r2SCAN + T-matrix and Boltzmann transport predicts that a bromine-on-oxygen substitution (Br_O) in rhombohedral zinc indium gallium oxide ZnInGaO4 in R3m, no. 160 (1 × 10²⁰ cm⁻³ defects of charge +1 on oxygen sites surrounded by 1 Ga and 3 Zn, ordered structural model, phonon scattering by carriers ignored, mean over crystal directions) (remark: this method missed its lab check on dopants that give free carriers; the real, disordered material conducts heat much less well) has a LTC at 300 K with the defect modelled solely by its mass difference ΔM of 22.1 W/(m·K).
HSE06 (partly with r2SCAN force constants) + T-matrix and Boltzmann transport predicts that arsenic at an interstitial site (As_i) in 4H-SiC (4H, q = +5, without phonon-carrier scattering, isotropic average) (remark: the same calculation in r2SCAN missed its lab check on dopants that give free carriers; the defect's scattering is probably a little low; from a small supercell, whose images affect the defect strongly) has a phononic thermal conductivity at 300 K with 1 × 10¹⁷ defects per cubic centimeter of 470 W/(m·K), a κph (T = 300 K, n_def = 1 × 10¹⁸ cm⁻³) of 453 W/(m·K), a κph (T = 300 K, n_def = 1 × 10¹⁹ cm⁻³) of 354 W/(m·K) and a κL at 300 K with 1 × 10²⁰ defects/cm³ of 176 W/(m·K).